[DFT-r2SCAN] NiAs2 (Fm-3m): lowest q = 0 optical phonon frequency ν_opt (minus sign if imaginary) = 156.5 1/cm